Mo2GaC MAX phase; PBEsol; lowest optical phonon at the zone centre (negative if imaginary): 80.66 cm⁻¹
Hf5Mg (space group P4/mmm); HSE06; lowest optical phonon at the zone centre (negative if imaginary): 56.42 cm⁻¹
TiPd5Sb (space group P4/mmm); PET-OMat-S (machine-learned potential); lowest optical phonon at the zone centre (negative if imaginary): 99.84 cm⁻¹
orthorhombic InGa3As4 (space group Pmm2); r2SCAN; lowest optical phonon at the zone centre (negative if imaginary): 58.45 cm⁻¹; mean lattice thermal conductivity at 300 K: 21.87 W/(m K); mean lattice thermal conductivity at 300 K with a single isotope of each element: 22.08 W/(m K)
orthorhombic MnFeB2 (space group Amm2); PBEsol; lowest optical phonon at the zone centre (negative if imaginary): 253.7 cm⁻¹
orthorhombic W2Co3Al (space group Cmmm); PET-OMat-S (machine-learned potential); lowest optical phonon at the zone centre (negative if imaginary): 40.20 cm⁻¹
tetragonal InGa2AlSb4 (space group I-4); PBEsol; lowest optical phonon at the zone centre (negative if imaginary): 47.94 cm⁻¹; mean lattice thermal conductivity at 300 K: 14.34 W/(m K); lattice thermal conductivity across the c axis at 300 K: 14.78 W/(m K); lattice thermal conductivity along the c axis at 300 K: 13.45 W/(m K); mean lattice thermal conductivity at 300 K with a single isotope of each element: 14.45 W/(m K)
YC2 (space group P6/mmm); MACE-MPA-0 (machine-learned potential); lowest optical phonon at the zone centre (negative if imaginary): -374.6 cm⁻¹
monoclinic K2SnBr4 (space group C2/m); PBEsol; lowest optical phonon at the zone centre (negative if imaginary): 42.76 cm⁻¹; mean electronic relative permittivity: 3.805; long-wavelength refractive index (mean over directions): 1.951
Sn2Ge3C (space group P3m1), +2.4% biaxial strain in the (10-10) plane; MACE-MPA-0 (machine-learned potential); lowest optical phonon at the zone centre (negative if imaginary): 43.81 cm⁻¹
TiMoCo2 (space group Cmmm); PBEsol; lowest optical phonon at the zone centre (negative if imaginary): 76.71 cm⁻¹
rhombohedral TaNbCuAl3 (space group R3m), +2% strain applied along the [1-100] axis; vdW-DF3-opt2; lowest optical phonon at the zone centre (negative if imaginary): 111.6 cm⁻¹